HSE06-D3//r2SCAN+rVV10 gives atomic F adsorbed on α-cristobalite SiO2(101) with 4.9 F per nm² (coverage 0.61 per nm²) (remark: not checked against measurements; a bond of the surface opens) an adsorption energy (negative if bound) of -0.76 eV and an adsorption energy (against half a free F2 molecule) of 0.01 eV.
rev-vdW-DF2//r2SCAN+rVV10 gives HF on 1 ML H-capped Si(111) (one H atop each top Si) (0.87 intact molecules per nm²) (remark: not checked against measurements) an adsorption energy (negative if bound) of -0.13 eV.
r2SCAN+rVV10 gives SiF2 on an a-HfO2 surface with an OH density of 6.7 nm⁻² (0.84 intact molecules per nm²) (remark: not checked against measurements; one small patch, and a learned potential made the glass) an adsorption energy (negative if bound) of -1.40 eV.